Simulation summary

| formula | system | theory | remark | average energy of the lowest minority-spin Re d-like level in the conduction band referenced to the VBM [eV] | onset of the lowest minority-spin Re d-derived states in the conduction band above the VBM [eV] | top of the lowest spin-minority Re d-derived band in the CB, measured from the VBM [eV] | filling of the lowest minority-spin Re d level in the conduction band [%] | PDOS weight on Re of the lowest minority-spin Re-d conduction-band level [%] |
|---|---|---|---|---|---|---|---|---|
| R3m-phase InGaZnO$_4$ doped on the Zn site at Re/(Re + Zn) = 11.1 at.% (1.4×10²¹ Re atoms/cm³) | layer-segregated Ga–Zn crystal, periodic neutral dopants, host r2SCAN lattice, Wyckoff site symmetry 1, SOC off | HSE06 on r2SCAN geometries | not checked against measurements; another form is close in energy, and other methods may prefer it | 5.48 | 5.31 | 5.65 | 0.0 | 67 |